First-principles data

Pb₄STe₃ (Pm3̄m) was studied in DFT-r2SCAN, where its volume equals 33 Å³/atom.